compound & method & remark & valence offset (film less substrate) [eV] & conduction offset (film less substrate) [eV] \\
\hline
Pnnm FeP2(101) on I41/a BaMoO4(001) & r2SCAN+rVV10 with HSE06 band edges & - & 3.14 & -0.77 \\
P-4m2 InGaAs2(100) [zincblende (110)] on F-43m ZnSe(110) & r2SCAN+rVV10 with HSE06 band edges & not checked against measurements & 1.11 & -0.68 \\